Crystal  Symmetry  Case  Theory  Result  experiment
Pt3Ag2Cu  #164  -  r2SCAN  V/N 15 Å³/atom  -
TiRu2AgAl2  #65  at the lattice parameters of TiRu2RhAl2  PBEsol  density of states within about 0.2 eV of the Fermi energy 0.547 states/eV per atom; Drude plasma energy ħω_p averaged over directions 4.399 eV; (ρλ)_avg over directions 11.39 10⁻¹⁶ Ω m²  -
Ca2RuRhGe2  #115  -  PBEsol  ab-plane ρ × λ 19.30 10⁻¹⁶ Ω m²; c-axis resistivity–mean free path product 26.72 10⁻¹⁶ Ω m²; VRH Poisson's ratio 0.246; polycrystalline longitudinal sound velocity 4.806 km/s; transverse sound velocity v_t of the polycrystalline aggregate 2.788 km/s; θ_D from elastic constants 339.6 K  -
Ti5Ga  #65  -  mBEEF  theoretical bandgap 0.0 eV  -
MgAs4O8  P-1  -  PBEsol  electron effective mass m* 1.09 m₀  -
Mo3Ge  #123  -  r2SCAN+SOC  heat of formation 0.1 eV atom⁻¹  Mo3Ge (Pm-3n): formation enthalpy -21 kJ/mol
Cd2HgSTe2  Cm  -  HSE06  theoretical bandgap 0.9 eV  -
Mg4Cu4AsP3  #107  -  rMS-RPBEl  theoretical bandgap 0.2 eV  -